Computed values

| formula | symmetry | functional | result |
|---|---|---|---|
| tetragonal Ba2Ag4InSn3 | P-4m2 | r2SCAN | minimum Ag–Sn interatomic distance 2.78 Å; minimum Ag–In interatomic distance 2.86 Å; minimum Ba–Sn interatomic distance 3.67 Å |
| Ca2Ag5Zn12 | R-3m | r2SCAN | shortest Zn–Zn bond length 2.58 Å; minimum Ag–Zn interatomic distance 2.62 Å; shortest Ag–Ag bond length 2.72 Å; minimum Ca–Ag interatomic distance 3.15 Å |